Formula	System	Method	Remark	d_min(Ge_ads···F_surf), nonbonded [Å]	Largest-magnitude change in Ge-H bond length on adsorption (signed) [Å]
adsorbed GeH₄ on rutile TiO₂(110) after fluorination to 5.2 terminal plus 5.2 bridging F per nm²	coverage 0.87 per nm², intact	r²SCAN+rVV10	the surface is metastable, as it has a lower form; at best metastable, as a reacted form is lower in r2SCAN+rVV10	3.14	0.003